DFT results

With r2SCAN meta-GGA, we obtain for Zr3Cu4Al2 (C2/m) an energy of formation of -0.3 eV/atom. With DFT (PBEsol), we obtain for Ba6Sr8Ca (R-3) an energy of formation of 0.0 eV/atom. Calculations on HfTa2Si2 (P4/mbm) with r2SCAN meta-GGA yield an energy of formation of -0.7 eV/atom. With PET-OMat-S+D3(BJ) (machine-learned potential), we obtain for VTeI (P21/m) an energy of formation of -0.5 eV/atom. With r2SCAN meta-GGA, we obtain for Hf2TaGe2 (P4/mbm) an energy of formation of -0.7 eV/atom. Calculations on Ru3Ni3GeSi2 (P-62m) with r2SCAN meta-GGA yield an energy of formation of -0.4 eV/atom. With r²SCAN+SOC, we obtain for Rh5Pt2 (I4/mmm) (remark: doubtful: it includes the strain energy of another functional's geometry) an energy of formation of 0.0 eV/atom. Calculations on Ta3Nb2N5 (P-6m2) with PET-MAD-S 1.6 (machine-learned potential) yield an energy of formation of -1.4 eV/atom.